Calculations on Ge on Zr's site next to N on O's site in monoclinic ZrO2 in P21/c (charge +3, on the O site with 3 Zr at 2.05 to 2.16 Å, atom: N with 2 O at 1.40 to 1.45 Å, 1 Ge at 1.89 Å and 1 Zr at 2.50 Å, part of the defect) with PBEsol ΔSCF on r²SCAN geometries (remark: such values missed their lab check) yield a core-level N 1s binding-energy shift (relative to N on O's site at charge -1) of 6.58 eV. With PBEsol ΔSCF on r²SCAN geometries, we obtain for the titanium-gallium pair (TiAl–GaAl) in AlN (charge +1, atom: N with 2 Al at 1.91 Å, 1 Ti at 1.92 Å and 1 Ga at 1.99 Å, 1.9 Å from the defect) (remark: such values missed their lab check) a core-level N 1s binding-energy shift (relative to the perfect crystal) of 0.84 eV. With r²SCAN ΔSCF on r²SCAN+rVV10 geometries, we obtain for an N atom (bonded to 2 C and Ta; N-C 1.40 to 1.46 Å, N-Ta 2.07 Å; one of 3 alike) of intact adsorbed Ta(NMe2)5 on Ir(111), with a quarter layer of O in fcc hollows (2×2) (coverage 0.98 per nm²) (remark: not checked against measurements; at best metastable, as a reacted form is lower) a core-level N 1s binding-energy shift (relative to N bonded to 2 C and Ta in gaseous Ta(NMe2)5, a mean over 3 such atoms, after adding the adsorbate-free surface's work function) of 0.49 eV, an initial-state part of the N 1s shift (relative to N bonded to 2 C and Ta in gaseous Ta(NMe2)5, a mean over 3 such atoms, after adding the adsorbate-free surface's work function) of 2.41 eV and a final-state (screening) part of the N 1s shift (relative to N bonded to 2 C and Ta in gaseous Ta(NMe2)5, a mean over 3 such atoms, after adding the adsorbate-free surface's work function) of -1.92 eV. Calculations on an N atom (bonded to 2 H and N, and to Hf of the surface; donating an H bond to O) of intact adsorbed N2H4 on aminated m-HfO₂(001) surface with bridging NH₂ and bridging OH coverages of 3.8 and 3.8 nm⁻², respectively (coverage 0.95 × 10¹⁴ cm⁻²) with r²SCAN ΔSCF on r²SCAN+rVV10 geometries (remark: not checked against measurements; the surface is metastable, as it has a lower form) yield a core-level N 1s binding-energy shift (relative to N bonded to 2 H and N in gaseous N2H4) of -0.59 eV, an initial-state part of the N 1s shift (relative to N bonded to 2 H and N in gaseous N2H4) of 1.33 eV and a final-state (screening) part of the N 1s shift (relative to N bonded to 2 H and N in gaseous N2H4) of -1.92 eV. With PBEsol ΔSCF on r²SCAN+rVV10 geometries, we obtain for an N atom (bonded to 2 C and Si) of intact adsorbed SiH(NMe2)3 on bare (0001) β-Si₃N₄ (coverage 0.67 × 10¹⁴ cm⁻²) (remark: not checked against measurements; the surface is metastable, as it has a lower form; at best metastable, as a reacted form is lower) a core-level N 1s binding-energy shift (relative to N bonded to 2 C and Si in gaseous SiH(NMe2)3) of 1.01 eV. With HSE06 ΔSCF on r²SCAN+rVV10 geometries, we obtain for an N atom (in a molecule with no bond to the surface; bonded to 2 C and Hf; one of 3 alike) of intact adsorbed HfCp(NMe2)3 on CH₃-functionalized a-SiO₂ with 4.1 Si-CH₃ sites per nm² (coverage 0.69 × 10¹⁴ cm⁻²) (remark: not checked against measurements; one small patch, and a learned potential made the glass) a core-level N 1s binding-energy shift (relative to N bonded to 2 C and Hf in gaseous HfCp(NMe2)3, a mean over 3 such atoms) of -0.74 eV. With PBEsol ΔSCF on HSE06 geometries, we obtain for an N atom (bonded to 3 Si at 1.66 to 1.80 Å; 2.6 Å from the defect's centre; 4.0 Å into the amorphous Si3N4 from the interface) at interstitial O (charge -2; 3.2 Å into the amorphous Si3N4 from the interface) in a stack of SiO₂/Si₃N₄ (remark: atoms' shifts narrowly missed their lab check; one small model of the interface; not converged with the cell's size) a core-level N 1s binding-energy shift (relative to the mean line inside the amorphous Si3N4 without the defect) of -1.25 eV, an initial-state part of the N 1s shift (relative to the mean line inside the amorphous Si3N4 without the defect) of -1.29 eV and a final-state (screening) part of the N 1s shift (relative to the mean line inside the amorphous Si3N4 without the defect) of 0.04 eV. Calculations on an N atom (in C2H6N; bonded to 2 C, and to Si of the surface) of reacted Ti(NMe2)4 (split into C6H18FN3Ti (with F from the slab, with no bond to the surface) and C2H6N (on Si)) on F-covered Si(100)-p(2×1) with all dimers doubly occupied (one F per dimer Si) (coverage 0.85 × 10¹⁴ cm⁻²) with r²SCAN ΔSCF on r²SCAN+rVV10 geometries (remark: not checked against measurements; other products may be lower) yield a core-level N 1s binding-energy shift (relative to N bonded to 2 C and Ti in gaseous Ti(NMe2)4) of 1.37 eV, an initial-state part of the N 1s shift (relative to N bonded to 2 C and Ti in gaseous Ti(NMe2)4) of 2.67 eV and a final-state (screening) part of the N 1s shift (relative to N bonded to 2 C and Ti in gaseous Ti(NMe2)4) of -1.30 eV. With HSE06 ΔSCF, we obtain for an N atom (bonded to 4 Ga at 1.91 to 1.99 Å; 2.3 Å from the defect's centre; 1.6 Å into the GaN from the interface at the Ga face (0001) of GaN) at interstitial H (charge -1; 2.9 Å into the GaN from the interface at the Ga face (0001) of GaN) in a stack of pseudomorphic Al0.25Ga0.75N on GaN(0001) (remark: atoms' shifts narrowly missed their lab check; one small model of the interface; the alloy is an ordered stand-in) a core-level N 1s binding-energy shift (relative to the same atom without the defect) of -0.59 eV. With PBEsol ΔSCF on r²SCAN+rVV10 geometries, we obtain for an N atom (in NH2; bonded to 2 H, and to 2 Ga of the surface) of the adsorbed product of the step NH3 → NH2* + H* (NH3 dissociates at a bond to H) on clean GaN(101̄0) (coverage 1.01 × 10¹⁴ cm⁻²) (remark: not checked against measurements; the product may have lower forms) a core-level N 1s binding-energy shift (relative to N bonded to 3 H in gaseous NH3) of -1.82 eV. Calculations on an N atom (in C11H24HfN3; bonded to H, 2 C and Hf) of reacted HfCp(NMe2)3 (turned into C11H24HfN3 (with H from the slab, on O)) on hydroxylated anatase TiO2(001), with 4.7 terminal OH per nm² (coverage 0.78 per nm²) with HSE06 ΔSCF on r²SCAN+rVV10 geometries (remark: not checked against measurements; the real surface's full reconstruction is left out; other products may be lower) yield a core-level N 1s binding-energy shift (relative to N bonded to 2 C and Hf in gaseous HfCp(NMe2)3, a mean over 3 such atoms) of 2.27 eV. With r²SCAN ΔSCF on r²SCAN+rVV10 geometries, we obtain for an N atom (bonded to 2 C and Si, and to In of the surface) of intact adsorbed SiMe3(NMe2) on bare InP(110) (coverage 0.68 per nm²) (remark: not checked against measurements) a core-level N 1s binding-energy shift (relative to N bonded to 2 C and Si in gaseous SiMe3(NMe2)) of 0.44 eV, an initial-state part of the N 1s shift (relative to N bonded to 2 C and Si in gaseous SiMe3(NMe2)) of 2.42 eV and a final-state (screening) part of the N 1s shift (relative to N bonded to 2 C and Si in gaseous SiMe3(NMe2)) of -1.98 eV. Calculations on an N atom (in C2H6N; bonded to 2 C, and to Ga of the surface) of reacted ZrCp(NMe2)3 (split into C9H17N2Zr (on O and Zn) and C2H6N (on Ga)) on bare a-InGaZnO₄ (coverage 0.86 × 10¹⁴ cm⁻²) with r²SCAN ΔSCF on r²SCAN+rVV10 geometries (remark: not checked against measurements; one small patch, and a learned potential made the glass; other products may be lower) yield a core-level N 1s binding-energy shift (relative to N bonded to 2 C and Zr in gaseous ZrCp(NMe2)3, a mean over 3 such atoms) of 1.01 eV, an initial-state part of the N 1s shift (relative to N bonded to 2 C and Zr in gaseous ZrCp(NMe2)3, a mean over 3 such atoms) of 1.83 eV and a final-state (screening) part of the N 1s shift (relative to N bonded to 2 C and Zr in gaseous ZrCp(NMe2)3, a mean over 3 such atoms) of -0.82 eV. With r²SCAN ΔSCF on r²SCAN+rVV10 geometries, we obtain for an N atom (bonded to 2 C and Ti, and to Ge of the surface; one of 2 alike) of intact adsorbed Ti(NMe2)4 on bare Ge(100) slab with p(2×2) dimer buckling (coverage 0.78 × 10¹⁴ cm⁻²) (remark: not checked against measurements) a core-level N 1s binding-energy shift (relative to N bonded to 2 C and Ti in gaseous Ti(NMe2)4) of 0.80 eV, an initial-state part of the N 1s shift (relative to N bonded to 2 C and Ti in gaseous Ti(NMe2)4) of 2.70 eV and a final-state (screening) part of the N 1s shift (relative to N bonded to 2 C and Ti in gaseous Ti(NMe2)4) of -1.90 eV. With HSE06 ΔSCF, we obtain for an N atom (bonded to 2 Al at 1.83 to 2.02 Å and 2 Ga at 1.90 Å; 4.6 Å from the defect's centre; 1.3 Å into the Al0.25Ga0.75N from the interface at the N face (000-1) of Al0.25Ga0.75N) at an N vacancy (charge 0; spin moment 1 μB; 5.8 Å into the Al0.25Ga0.75N from the interface at the N face (000-1) of Al0.25Ga0.75N) in a stack of Si3N4 on the polar faces of Al0.25Ga0.75N (remark: atoms' shifts narrowly missed their lab check; one small model of the interface; the mean of any spin-split line) a core-level N 1s binding-energy shift (relative to the mean line inside the Al0.25Ga0.75N without the defect) of -0.29 eV. Calculations on an N atom (bonded to 3 Ga at 1.86 to 1.91 Å; 2.9 Å from the defect's centre; 1.0 Å into the GaN from the interface at the N face (000-1) of GaN) at an N vacancy (charge -1; 3.3 Å into the GaN from the interface at the N face (000-1) of GaN) in a stack of Si3N4 on the polar faces of GaN with r²SCAN ΔSCF on HSE06 geometries (remark: atoms' shifts narrowly missed their lab check; one small model of the interface) yield a core-level N 1s binding-energy shift (relative to the same atom without the defect) of -0.50 eV.